First-principles data

Formula  Symmetry  System  Method  Remark  Result
Ba2Pt2Pd2Sb3  I-4m2  -  DFT (r2SCAN)  -  mean density of states in a window of roughly ±0.2 eV centred on EF 0.414 states/eV per atom; shear modulus (VRH average) 30.44 GPa; E_VRH 81.19 GPa; elastic stiffness constant C11 119.5 GPa; elastic stiffness constant C12 50.77 GPa; elastic stiffness constant C13 65.59 GPa
Os1 Ta4  I4/m  -  mBEEF  -  mean density of states in a window of roughly ±0.2 eV centred on EF 0.565 states/eV per atom
Ag3Al5  Cm  -  HISS  -  mean density of states in a window of roughly ±0.2 eV centred on EF 0.217 states/eV per atom
Ag1 Au2 In2 Pd1  P3m1  -  DFT (LDA)  -  mean density of states in a window of roughly ±0.2 eV centred on EF 0.282 states/eV per atom
Sc2PdCu  P4/mmm  -  WC  -  mean density of states in a window of roughly ±0.2 eV centred on EF 0.706 states/eV per atom; Fermi-surface average of vF 4.900 10⁵ m/s
Fe1 H1 O1 Se1  Pm  (010) in-plane biaxial strain of -1%  DFT (PBEsol)  -  mean density of states in a window of roughly ±0.2 eV centred on EF 0.478 states/eV per atom; maximum spin magnetic moment on a single atom 2.846 μ_B; strain energy per atom 0.735 meV atom⁻¹; mean biaxial stress (tension positive) -0.774 GPa
C2 Cd1 Si1 Zr4  P-6m2  -  DFT (PBEsol)  -  mean density of states in a window of roughly ±0.2 eV centred on EF 0.532 states/eV per atom
Cs1 O6 S1 W1  P312  -  LAK  -  mean density of states in a window of roughly ±0.2 eV centred on EF 0.231 states/eV per atom
Al7 Ti3  C2/m  -  DFT (r2SCAN)  -  mean density of states in a window of roughly ±0.2 eV centred on EF 0.441 states/eV per atom
Co3 Ir1  Pm-3m  constrained to the IrPd3 lattice  WC  doubtful  mean density of states in a window of roughly ±0.2 eV centred on EF 1.532 states/eV per atom
Ba2 Ca1 Ru1 Se6  I4/m  (001) in-plane biaxial strain of +1.2%  DFT (PBEsol)  -  mean density of states in a window of roughly ±0.2 eV centred on EF 0.776 states/eV per atom; spin polarisation in the vicinity of the Fermi level -25.42 %; maximum spin magnetic moment on a single atom 0.415 μ_B; strain energy per atom 3.122 meV atom⁻¹; mean biaxial stress (tension positive) 1.381 GPa
Ag1 Pt1 Ru6  P4/mmm  constrained to the PtAgCu6 lattice  DFT (r2SCAN)  -  mean density of states in a window of roughly ±0.2 eV centred on EF 1.062 states/eV per atom
Nb2 Rh3  I4/mmm  -  TM  -  mean density of states in a window of roughly ±0.2 eV centred on EF 0.805 states/eV per atom
C1 Li1 Ti2  R-3m  -  DFT (PBEsol)  -  mean density of states in a window of roughly ±0.2 eV centred on EF 0.864 states/eV per atom; Fermi-surface average of vF 2.110 10⁵ m/s; spin polarisation in the vicinity of the Fermi level -10.95 %; maximum spin magnetic moment on a single atom 0.164 μ_B
Ga2 Ge1 Sn1 Y3  Cm  -  DFT (LDA)  -  mean density of states in a window of roughly ±0.2 eV centred on EF 0.611 states/eV per atom
LiScTaCoCu2Al3  Pm  +0.8% biaxial strain in the (001) plane  hybrid DFT (HSE06)  -  mean density of states in a window of roughly ±0.2 eV centred on EF 0.459 states/eV per atom; strain energy per atom 0.897 meV atom⁻¹; mean biaxial stress (tension positive) 1.152 GPa
Nb3Ru4Al  R-3m  on the lattice of Nb3Ru4In  hybrid DFT (HSE06)  doubtful: the average over energy may be far from the value at the Fermi level itself, and can even change the other way  mean density of states in a window of roughly ±0.2 eV centred on EF 0.603 states/eV per atom
As2 Fe1 Hf4 Zr2  Amm2  -3% strain along [010], no Poisson relaxation  r2SCAN+SOC  -  mean density of states in a window of roughly ±0.2 eV centred on EF 0.810 states/eV per atom
Co4 Ga2 Mg1 Ta1  P4/mmm  [110] axis strained uniaxially by +2.25%  OFR2  -  mean density of states in a window of roughly ±0.2 eV centred on EF 0.485 states/eV per atom; spin polarisation in the vicinity of the Fermi level 62.72 %; maximum spin magnetic moment on a single atom 0.412 μ_B
Ag5 Al4 Mg1  P4/mmm  constrained to the MgPd5Al4 lattice  DFT (PBEsol)  -  mean density of states in a window of roughly ±0.2 eV centred on EF 0.238 states/eV per atom; elastic stiffness constant C11 164.3 GPa; elastic stiffness constant C12 174.7 GPa; elastic stiffness constant C13 179.5 GPa; elastic stiffness constant C33 156.0 GPa; elastic stiffness constant C44 85.27 GPa
C1 Ge3 Pb2 Si2  Cmm2  constrained to the Sn2Si2CGe3 lattice  hybrid DFT (HSE06)  -  mean density of states in a window of roughly ±0.2 eV centred on EF 0.162 states/eV per atom
Ag1 Al5 Ti4  P4/mmm  -  SCAN  -  mean density of states in a window of roughly ±0.2 eV centred on EF 0.645 states/eV per atom
Rh1 V7  Im-3m  -  PBEsol+SOC  -  mean density of states in a window of roughly ±0.2 eV centred on EF 1.249 states/eV per atom
Mo2Ge  P-31m  -  DFT (r2SCAN)  -  mean density of states in a window of roughly ±0.2 eV centred on EF 0.479 states/eV per atom